Simulation summary

compound, symmetry, theory, result
Ca1 O6 Pt1 Y2, No. 14, DFT-r2SCAN, calculated E_g (direct) 2.75 eV; calculated band gap in the presence of spin-orbit coupling 2.58 eV
La2RhPd, Amm2, DFT-r2SCAN, shear modulus 17.8 GPa; Young's modulus (Y) 49.6 GPa; Poisson's ratio (μ) 0.39; ρ 8.24 g/cm³; bulk modulus 75.2 GPa; elastic anisotropy (universal index) 1.7
Ca2 Ni3 Pt1 Sn4, No. 115, DFT-r2SCAN, Sn 5p orbital occupancy per atom 3.1; occupied Sn 5p band center relative to the Fermi level -3.11 eV
F1 O4 Pa2, No. 166, DFT-r2SCAN, interband imaginary permittivity ε″ at 3 eV 0.34; interband imaginary permittivity ε″ at 5 eV 6.1
Be1 Ca2 P2, No. 36, DFT-r2SCAN, nearest-neighbour bond length d(Be–P) 2.13 angstrom; nearest-neighbour bond length d(Ca–P) 2.87 angstrom
Zr3B4, Immm, DFT-r2SCAN, μ_0M_s 0.033 T; degree of spin polarisation at the Fermi energy -29 %
Ba1 O13 Ti6, No. 2, DFT-r2SCAN, elastic stiffness constant C44 61.7 GPa; elastic stiffness constant C55 67.4 GPa; elastic stiffness constant C66 73.3 GPa; elastic stiffness constant C14 3.9 GPa; elastic stiffness constant C15 2.1 GPa; elastic stiffness constant C16 -16.0 GPa
H3 O7 U1 V1, No. 14, r²SCAN+rVV10, O 2p orbital occupancy per atom 4.6; occupied O 2p band centre relative to the VBM -2.57 eV; H 1s orbital occupancy per atom 0.4; occupied H 1s band centre relative to the VBM -8.13 eV
C11H16Cl3N3OV, No. 4, r²SCAN+rVV10, EFG tensor eigenvalue V_zz for V -1.41 ×10²¹ V/m²; quadrupole asymmetry parameter for vanadium 0.14; V NQCC (absolute value) 1.77 MHz; highest V NQR frequency 0.379 MHz; EFG tensor eigenvalue V_zz for O -3.63 ×10²¹ V/m²; quadrupole asymmetry parameter for oxygen 0.28
F4 Hg1 Pb1, No. 140, r²SCAN with spin–orbit coupling, spin splitting of the valence band 0.00 meV; α (VB spin splitting) 0.00 eV Å; spin-splitting energy ΔE (CB) 0.00 meV; SOC-induced spin-splitting parameter α (conduction band) 0.00 eV Å
Tl4AgNp3O12, Im-3m, r²SCAN+U, mean atomic volume 16.0 Å3/atom
Ba2 Ge1 Rh2, No. 15, DFT-r2SCAN, Re ε_r at 633 nm wavelength 2.4; ε″(633 nm) 18